First-principles data

Compound & Space group & Method & Result \\
\hline
tetragonal Si3O4N2H2 & I-42m & r2SCAN+rVV10 & shear modulus of elasticity 28 GPa; Young's modulus 61 GPa \\
rhombohedral SnSb3Te & R-3m & r2SCAN+rVV10 & shear modulus of elasticity 21 GPa; Young's modulus 52 GPa \\
tetragonal CoTaO4 & I41md & r2SCAN+U & shear modulus of elasticity 104 GPa; Young's modulus 269 GPa \\
Cu5FeSc2Ga4O13 & P-6m2 & r2SCAN+U & shear modulus of elasticity 53 GPa; Young's modulus 144 GPa \\
Sc7Zr2S11 & P-1 & r2SCAN+rVV10 & shear modulus of elasticity 62 GPa; Young's modulus 153 GPa \\
Mg3V7Si5O20 & C2/m & r2SCAN+U & shear modulus of elasticity 114 GPa \\
Ti7Ru5Os4Sb4 & R3m & DFT-r2SCAN & shear modulus of elasticity 107 GPa; Young's modulus 274 GPa \\
cubic La2Tc2O7 & Fd-3m & DFT-r2SCAN & shear modulus of elasticity 87 GPa; Young's modulus 226 GPa \\